First-principles data

Compound  Symmetry  Functional  Softest optical mode frequency at q = 0 (negative if unstable) [cm⁻¹]
Ba2PtO4  Pbam  HSE06  54.52
Sc4SnN2Se  P-6m2  MACE-MPA-0 (machine-learned potential)  69.60